Computed values

- Pb1 Se1 Sn1 Te1 in No. 160, ε<sub>biax</sub> = -3.6% in the (0001) plane: PET-OMat-S (machine-learned potential) lowest optical-branch frequency at the BZ center (negative for an imaginary mode) 51.65 cm⁻¹
- BaSrHf2O6 in P4/mmm, P4/mmm order with 33% unlike pairs: DFT-LDA (remark: doubtful: it includes the strain energy of another functional's geometry) E − E(Fm-3m ordering) -3.756 meV per atom
- AlI<sub>3</sub> (aluminum iodide), 2D sheet, under an in-plane biaxial strain of +2%: DFT (PBEsol) electron affinity χ 3.8 eV
- Ga3 N4 Sc1 in No. 221: SevenNet-0 (machine-learned potential) bulk modulus 222 GPa
- N3 Ta1 Zr2 in No. 164: DFT (PBE) mean atomic volume 12 Å³/atom
- GaAl5P6 in P3m1: HSE06@PBE theoretical minimum vertical band gap 2.783 eV
- Ba1 In1 P2 Rb1 in No. 115: DFT-LDA mean atomic volume 37 Å³/atom
- Al1 As4 Ga1 In2 in No. 156: DFT (PBE) bulk modulus 55 GPa
- rock-salt germanium telluride: DFT (PBE) ΔE<sub>f</sub> -0.1 eV atom⁻¹ [measured: GeTe (R3m): formation enthalpy = -7.8 kcal/mol (298 K)]
- CdSnPBi in R3m: PET-OMat-S (machine-learned potential) C<sub>44</sub> 4.43 GPa
- BiTe (bismuth monotelluride) in No. 164: hybrid DFT (HSE06) (remark: doubtful: the step to a band edge, which was taken from another method's bands, may not hold here) theoretical band gap E<sub>g</sub> 0.0 eV
- Mg1 Te2 Zn1 in No. 31: DFT (PBEsol) density ρ 4.678 g/cm³, average nearest-neighbor distance 2.670 Å, lattice constant a 4.393 Å, unit-cell edge length b 7.736 Å, unit-cell edge length c 7.204 Å, mean distance between the tellurium site and the 4 closest atoms 2.711 Å
- TiRuIrAl in P4mm, +3% uniaxial strain along [001], other dimensions held: DFT (PBEsol) average nearest-neighbor distance 2.625 Å, shortest Ir–X distance (X in the first shell) 2.658 Å, d<sub>max</sub> from Ir to its first coordination shell 3.083 Å
- Pb<sub>2</sub>ZrTiO<sub>6</sub> (PZT 50/50) in No. 99: DFT (r2SCAN) reciprocal of the direction-averaged inverse hole effective mass 0.586 m_e
- Nb1 O4 Ti1 in No. 123: LAK density of states within about 0.2 eV of the Fermi energy 0.555 states/eV per atom, near-E<sub>F</sub> spin polarization 99.96 %, largest local magnetic moment (spin contribution) 0.611 Bohr magnetons
- Al2 P1 Sb1 in No. 166: DFT-LDA ΔE<sub>f</sub> -0.2 eV atom⁻¹
- Nb1 O6 Sr2 Ti1 in No. 123: DFT (PBE) mean atomic volume 13 Å³/atom
- O13 Pb4 Sb2 Sn2 in No. 44: DFT (PBE) reciprocal of the direction-averaged inverse hole effective mass 3.190 m_e
- Sc2InGaSe6 in R3, +2% biaxial strain in the (0001) plane, other dimensions held: DFT (PBEsol) (remark: doubtful: the gap is so narrow that the bands may be inverted) reciprocal of the direction-averaged inverse hole effective mass 0.644 m_e
- Ni4GeSi3 in P21: SevenNet-l3i5 (machine-learned potential) ΔE<sub>f</sub> -0.4 eV atom⁻¹
- O6 Ru1 Sr2 Ti1 in No. 87: DFT (PBE) density of states within about 0.4 eV of the Fermi energy 0.286 states/eV per atom, largest local magnetic moment (spin contribution) 1.369 Bohr magnetons
- S1 Te1 W1 in No. 164, P-3m1 site ordering, fraction of unlike pairs = 15%: SevenNet-l3i5+D3(BJ) (machine-learned potential) ΔE<sub>f</sub> -0.5 eV atom⁻¹
- C1 Ge1 Na4 S6 in No. 8: PET-MAD-S 1.6 (machine-learned potential) (remark: without LO-TO splitting) ω<sub>max</sub>(Γ) 954 cm⁻¹
- Ga2PAs in P213, on the lattice of In2PAs: DFT (PBE) theoretical band gap E<sub>g</sub> 0.0 eV [measured: unstrained GaP0.5As0.5 (alloy, F-43m): band gap = 2.05 eV]